First-principles data

Nb8Ta3AlMo4 [Pm-3m] | MS1 (remark: doubtful: it includes the strain energy of another functional's geometry) | mixing enthalpy with respect to Fm-3m Nb2AlMo and Fm-3m Nb2TaMo -18.76 meV per atom
Nb4TaAlMo2 [P4/mmm] | DFT (r2SCAN) (remark: doubtful) | mixing enthalpy with respect to Fm-3m Nb2AlMo and Fm-3m Nb2TaMo -30.33 meV per atom